Ga$_2$SeS, two-dimensional structure by r2SCAN => maximum phonon frequency at Γ (simulation cell) 339.7 1/cm
selenium (Se) [C2] by PET-MAD-S 1.6 (machine-learned potential) => maximum phonon frequency at Γ (simulation cell) 235.4 1/cm
Ca3MgF8 [Pm-3m] by PBEsol => maximum phonon frequency at Γ (simulation cell) 417.6 1/cm
SrCaHgSn [I$\bar{4}$m2] by BLYP => maximum phonon frequency at Γ (simulation cell) 152.7 1/cm, mixing energy relative to Sr$_2$HgSn and Ca$_2$HgSn in the Fm$\bar{3}$m structure 10.77 meV/atom
Cs$_2$PbSnBr$_3$Cl$_3$ [Cmmm] by PET-OMAD-S (machine-learned potential) => maximum phonon frequency at Γ (simulation cell) 235.9 1/cm
Pa$_4$S$_7$O [P$\bar{4}$3m] by MACE-MPA-0 (machine-learned potential) => maximum phonon frequency at Γ (simulation cell) 301.3 1/cm
Al3GaInB3N8 [Pm] by PBEsol => maximum phonon frequency at Γ (simulation cell) 1088 1/cm, directionally averaged hole effective mass (harmonic mean) 0.709 m₀
Al$_5$GaP$_2$As$_3$Sb [Cm] by GFN1-xTB (tight binding) => maximum phonon frequency at Γ (simulation cell) 406.5 1/cm, mixing energy relative to Ga$_6$P$_2$As$_3$Sb and Al$_6$P$_2$As$_3$Sb in the Cm structure -20.64 meV/atom